Calculated properties

We ran DFT (r2SCAN) on the (10-10) surface of LiMg2RuH7 (P63/mmc) (ending in Mg2H3 over 4 H) and found that its surface formation energy is 0.5 J/m².
We ran hybrid DFT (HSE06) on the (101) face of Sr2ZnN2 (I4/mmm, No. 139) (Sr termination above N, from the bulk band edges) and found that its electron affinity χ is 0.5 eV.
We ran r²SCAN+rVV10 with HSE06 band edges on the point defect Cr_In in ordered InAs0.5P0.5 (P-4m2, No. 115) (under the most favorable growth conditions for the defect) and found that its E_f(q = +1, E_F = E_VBM) is 1.31 eV, its E_f(q = 0, E_F = E_VBM) is 1.54 eV, its E_f(q = -1, E_F = E_VBM) is 2.46 eV and its E_f(q = -2, E_F = E_VBM) is 4.02 eV.
When the (10-10) surface of DyCuSi (P63/mmc) (ending in 2 Dy over CuSi and, on the other side, ending in CuSi over CuSi) is calculated with DFT (r2SCAN), the mean surface energy γ is 1.98 J/m² and the mean tensile surface stress averaged over in-plane directions is 1.1 N/m.
We ran hybrid DFT (HSE06) on the V_O–Mg_Zr complex in monoclinic ZrO2 (remark: the host may rearrange around Mg_Zr–v_O(+2)) and found that its metastable ε(+/2+) − E_v is 1.36 eV and its metastable E_c − ε(+/2+) is 3.84 eV.
When the point defect Mg_Cd in ordered Mg0.5Cd0.5Te (Pmc2_1, No. 26) (under the most favorable growth conditions for the defect) is calculated with r²SCAN+rVV10 with HSE06 band edges, the E_form (E_F at midgap) is -0.02 eV.
When the point defect v_O⁰ in brannerite-type MgV2O6 (4i site at (0.35, 0, 0.89), O-rich conditions) is calculated with DFT (r2SCAN), the unrelaxed defect formation energy is 5.67 eV and the change in net magnetisation is 0.0 μ_B.
We ran PBE0 on Si on Al's site next to interstitial O in α-Al2O3 (R-3c) and found that its ε(+/2+) − E_v is 1.12 eV, its ε(-/+) − E_v is 4.30 eV and its ε(3-/-) − E_v is 7.73 eV.
When the point defect V_Si⁰ in InSiS3 (P-31m, No. 162) (silicon chemical potential at its upper limit) is calculated with r²SCAN+rVV10, the change in net magnetisation is 0.0 μ_B.
When the point defect C_P in fibrous red P (P-1, No. 2) (lattice site 2i, frac. coords [0.04, 0.1, 0.35]) is calculated with hybrid DFT (HSE06), the ε(-/0) − E_v is 1.04 eV and the E_c − ε(-/0) is 1.30 eV.
We ran hybrid DFT (HSE06) on the (101) face of Ba2Gd(BO3)2Cl (P2_1/m, No. 11) (Cl termination above 2 O, from the bulk band edges) and found that its electron affinity χ is 1.2 eV.
When the point defect V_Mg in low clinoenstatite MgSiO3 (crystallographic site 4e, x/a = 0.24, y/b = 0.01, z/c = 0.46) is calculated with r²SCAN with HSE06 band edges, the ε(2-/-) − E_v is 2.87 eV and the E_c − ε(2-/-) is 3.85 eV.